Simulation summary

MgAl2GeN4 (Pm) was studied in LDA (remark: doubtful: it includes the strain energy of another functional's geometry), where its E_form equals -1.2 eV/atom.
Within TM, BaMgAl (I4/mmm) is found to have an E_form of -0.1 eV/atom.
Within r2SCAN, Zr2Ti3VC6 (P4/mmm) is found to have an E_form of -0.9 eV/atom.
Within rev-vdW-DF2, HfTeH2 (R-3m) is found to have an E_form of -0.6 eV/atom.
Within LDA, AlSe (R-3m) is found to have an E_form of -0.7 eV/atom.
ScCu4Cd (F-43m) was studied in PET-OMAD-S (machine-learned potential), where its E_form equals -0.3 eV/atom.
Ti3Nb3Al2C4 (P-3m1) was studied in PET-MAD-S 1.6 (machine-learned potential), where its E_form equals -0.8 eV/atom.
VCr3 (Fm-3m) was studied in LAK, where its E_form equals 0.4 eV/atom.